Computed values

Formula  Space group  System  Method  Volume [Å³ per atom]
InGaPAs  R3m  -2.4% biaxial strain in the (0001) plane  LDA  22.6